According to WC, the ordered Ge0.75Sn0.25(110) surface (C2/m, No. 12) (film thickness: 11.9 Å, termination: H) has a conduction band minimum below the vacuum level of 3.86 eV.

At the PBEsol+D3(BJ) level, a nanosheet of Sn6TeSSe10 (remark: doubtful) shows an ionisation energy of 5.90 eV.